GaAl5 (C2/m), (100) surface, 18.1 Å film
functional: PBE
remark: doubtful: the k-mesh, or the interpolation on it, may be too coarse
average DOS within approximately ±0.2 eV of the Fermi level: 0.441 states/eV per atom

YIn₃, (111) slab, approx. thickness 10 Å, Mg instead of the outermost In
functional: PBE
remark: doubtful
average DOS within approximately ±0.2 eV of the Fermi level: 0.786 states/eV per atom

hcp Ag (P6₃/mmc, #194)
functional: MS2
average DOS within approximately ±0.2 eV of the Fermi level: 0.292 states/eV per atom
average band velocity magnitude at EF: 12.96 10⁵ m/s

1T-PtSe₂ (P3̄m1, #164), two-dimensional crystal, 5-layer stack
functional: PBEsol
average DOS within approximately ±0.2 eV of the Fermi level: 0.211 states/eV per atom

PtCu₂ (P2₁/m, #11)
functional: SCAN
average DOS within approximately ±0.2 eV of the Fermi level: 0.425 states/eV per atom

Ti₂InC MAX phase, (112̄0) slab, 6.2 Å thick film
functional: PBE
average DOS within approximately ±0.2 eV of the Fermi level: 0.838 states/eV per atom

AgF2 (P21/c)
functional: r2SCAN+D3(BJ)
average DOS within approximately ±0.2 eV of the Fermi level: 0.492 states/eV per atom

ScP (P6₃/mmc, #194), (112̄0) slab, 7.4 Å thick film
functional: PBEsol
average DOS within approximately ±0.2 eV of the Fermi level: 0.104 states/eV per atom

TiTaW2 (Cmm2), (010) surface, 9.2 Å film
functional: PBE
average DOS within approximately ±0.2 eV of the Fermi level: 1.313 states/eV per atom

NiFe (R3̄m, #166), (112̄0) slab, 4.9 Å thick film
functional: PBE
average DOS within approximately ±0.2 eV of the Fermi level: 1.034 states/eV per atom
electron spin polarization in an energy window around EF: -65.37 %
maximum local spin moment: 3.071 μB

TaSnS3Se (Pm), sheet, 2 layers
functional: optB88-vdW
average DOS within approximately ±0.2 eV of the Fermi level: 0.351 states/eV per atom

VFeBr₆ (R3, #146), two-dimensional crystal, number of layers: 1
functional: rev-vdW-DF2
remark: not the ground state
average DOS within approximately ±0.2 eV of the Fermi level: 1.552 states/eV per atom
electron spin polarization in an energy window around EF: 10.23 %
maximum local spin moment: 3.577 μB

ordered Co₂Hf₀.₅Zr₀.₅Si₂ (C2/m, #12), (010) slab, 7.4 Å thick film
functional: r2SCAN
average DOS within approximately ±0.2 eV of the Fermi level: 0.904 states/eV per atom

ThCr2Si2-type SrCo₂P₂ (I4/mmm, #139), (101) slab, 10.6 Å thick film
functional: PBEsol
remark: doubtful
average DOS within approximately ±0.2 eV of the Fermi level: 0.647 states/eV per atom

HfMoCN (P3m1, #156)
functional: PBE
average DOS within approximately ±0.2 eV of the Fermi level: 0.355 states/eV per atom
average band velocity magnitude at EF: 3.575 10⁵ m/s

TiNbO₄ (Imm2, #44), (100) slab, 5.9 Å thick film
functional: LDA
remark: doubtful: the average over energy may be far from the value at the Fermi level itself, and can even change the other way
average DOS within approximately ±0.2 eV of the Fermi level: 0.559 states/eV per atom

h-TiAl₂
functional: PBEsol
average DOS within approximately ±0.2 eV of the Fermi level: 0.436 states/eV per atom

PdZrWS₆ (Cm, #8), two-dimensional crystal, 2-layer stack
functional: r2SCAN+rVV10
average DOS within approximately ±0.2 eV of the Fermi level: 0.178 states/eV per atom

TiRuO₄ (Cmmm, #65), (010) slab, 13.2 Å thick film
functional: PBEsol
average DOS within approximately ±0.2 eV of the Fermi level: 0.553 states/eV per atom
electron spin polarization in an energy window around EF: -12.21 %
maximum local spin moment: 0.372 μB

TaMoN (P4/nmm, #129)
functional: PBE
average DOS within approximately ±0.2 eV of the Fermi level: 0.260 states/eV per atom

TiNbSi2 (Immm), (100) surface, 7.1 Å film
functional: PBEsol
average DOS within approximately ±0.2 eV of the Fermi level: 0.685 states/eV per atom

NiGaS₂Br₂ (Pmm2, #25)
functional: LDA
remark: doubtful
average DOS within approximately ±0.2 eV of the Fermi level: 0.508 states/eV per atom
maximum local spin moment: 0.000 μB

TeS₃ (Im3̄m, #229), (111) slab, 4.8 Å thick film
functional: PBE
remark: doubtful
average DOS within approximately ±0.2 eV of the Fermi level: 0.092 states/eV per atom

ordered Zr₀.₂₅Ti₀.₇₅N (C2/m, #12), (010) slab, 4.6 Å thick film
functional: r2SCAN+D3(BJ)
average DOS within approximately ±0.2 eV of the Fermi level: 0.491 states/eV per atom

SnPb₂CGe₂ (I4̄m2, #119), (100) slab, 8.3 Å thick film
functional: PBEsol
remark: doubtful
average DOS within approximately ±0.2 eV of the Fermi level: 0.308 states/eV per atom

L12 TiPt3 (Pm-3m)
functional: rev-vdW-DF2
average DOS within approximately ±0.2 eV of the Fermi level: 0.454 states/eV per atom
average band velocity magnitude at EF: 2.494 10⁵ m/s

ZrTiSi2 (Pmc21)
functional: PBEsol
average DOS within approximately ±0.2 eV of the Fermi level: 0.312 states/eV per atom

Hf₂TaC₃ (I4/mmm, #139), (001) slab, 13.7 Å thick film
functional: PBE
average DOS within approximately ±0.2 eV of the Fermi level: 0.183 states/eV per atom

half-Heusler YAuPb, (110) slab, 7.1 Å thick film
functional: PBEsol
average DOS within approximately ±0.2 eV of the Fermi level: 0.945 states/eV per atom

ordered W₀.₇₅Mo₀.₂₅ (R3̄m, #166), (0001) slab, 5.5 Å thick film
functional: PBE
average DOS within approximately ±0.2 eV of the Fermi level: 0.985 states/eV per atom

AuCu3-type LaBi₃, (111) slab, 5.8 Å thick film
functional: r2SCAN
average DOS within approximately ±0.2 eV of the Fermi level: 0.821 states/eV per atom

1T-FeCl2 (P-3m1), sheet, 1 layer
functional: LDA
average DOS within approximately ±0.2 eV of the Fermi level: 0.823 states/eV per atom
electron spin polarization in an energy window around EF: -100 %
maximum local spin moment: 3.388 μB